DFT results

## ZrHfO$_4$ (P2$_1$), $\mathrm{Gd_{Zr}}$, atomically ordered alloy
DD-RSH-CAM results
Gd dopant offset from the lattice site at q = +1: 0.05 Å